First-principles data

Formula, Symmetry, Method, Index of refraction at 589 nm for light polarized perpendicular to the c-axis, Refractive index along the c axis at 589 nm
YRhTeO6, P-31c, r2SCAN shifted to the HSE06 gap, 2.16, 1.99